DFT results

LDA predicts that cubic sodium selenoantimonate (space group I-43m) has a birefringence n∥ − n⊥ relative to the optic axis of 0.000. PBEsol predicts that ordered Sc0.5Ga0.5N (space group P3m1) (remark: doubtful) has a birefringence n∥ − n⊥ relative to the optic axis of -0.038.